Calculated properties

the gas-phase dissociative electron attachment e⁻ + Zr(NH2)3(NMe2) → Zr(NH2)2(NMe2)⁻ + NH2 was studied in CCSD(T)//ωB97X-D3(BJ) (remark: not checked against measurements), where its thermochemical threshold energy at 0 K equals 3.93 eV.

the gas-phase dissociative ionization e⁻ + ReO2(NMe2) → ReO2 + NMe2⁺ (rearranged) + 2 e⁻ was studied in PBE0-D3(BJ)//ωB97X-D3(BJ) (remark: not checked against measurements), where its thermochemical threshold energy at 0 K equals 10.21 eV.

Within B2GP-PLYP-D3(BJ)//ωB97X-D3(BJ), the gas-phase dissociative ionization e⁻ + SePh2 → SePh⁺ + Ph + 2 e⁻ (remark: not checked against measurements) is found to have a thermochemical threshold energy at 0 K of 11.36 eV.

the CO⁺ + FeCl(CO)2 + 2e⁻ fragmentation channel of gas-phase FeCl(CO)3 under electron impact was studied in CCSD(T)//ωB97X-D3(BJ) (remark: not checked against measurements; some of this molecule's thresholds have a large triples correction; a ground state's spin is unsure), where its thermochemical threshold energy at 0 K equals 14.97 eV.

the gas-phase dissociative ionization e⁻ + SbCl3(SMe2) → SbCl2(SMe2)⁺ + Cl + 2 e⁻ was studied in PBE0-D3(BJ)//ωB97X-D3(BJ) (remark: not checked against measurements), where its thermochemical threshold energy at 0 K equals 9.70 eV.

Within r2SCAN-D4//ωB97X-D3(BJ), the gas-phase ion-pair formation e⁻ + Ta(CH2SiMe3)Cl4 → Ta(CH2SiMe3)Cl3⁺ + Cl⁻ + e⁻ (remark: not checked against measurements) is found to have a thermochemical threshold energy at 0 K of 6.73 eV.

the gas-phase dissociative ionization e⁻ + Mg(EtCp)F → MgF + EtCp⁺ + 2 e⁻ was studied in ωB97M-V//ωB97X-D3(BJ) (remark: not checked against measurements; a ground state's spin is unsure), where its thermochemical threshold energy at 0 K equals 11.41 eV.

the gas-phase dissociative electron attachment e⁻ + InMe2(dmp) → InMe(dmp) + CH3⁻ (dmp: 3-dimethylaminopropyl) was studied in CCSD(T)//ωB97X-D3(BJ) (remark: not checked against measurements), where its thermochemical threshold energy at 0 K equals 2.78 eV.

the gas-phase dissociative ionization e⁻ + InCl2(NMe2) → InCl2 + NMe2⁺ (rearranged) + 2 e⁻ was studied in PBE0-D3(BJ)//ωB97X-D3(BJ) (remark: not checked against measurements), where its thermochemical threshold energy at 0 K equals 8.09 eV.

Within CCSD(T)//ωB97X-D3(BJ), the gas-phase dissociative ionization e⁻ + MoCpCl(CO) → MoCpCl⁺ + CO + 2 e⁻ (remark: not checked against measurements; some of this molecule's thresholds have a large triples correction) is found to have a thermochemical threshold energy at 0 K of 7.96 eV.

Within PBE0-D3(BJ)//ωB97X-D3(BJ), the gas-phase dissociative ionization e⁻ + Ti(NMe2)3(OSiH3) → Ti(NMe2)3 + SiH3O⁺ (rearranged) + 2 e⁻ (remark: not checked against measurements) is found to have a thermochemical threshold energy at 0 K of 11.50 eV.

the gas-phase dissociative electron attachment e⁻ + Sc(OH)(OiPr)2 → Sc(OiPr)2 + OH⁻ was studied in r2SCAN-D4//ωB97X-D3(BJ) (remark: not checked against measurements), where its thermochemical threshold energy at 0 K equals 3.64 eV.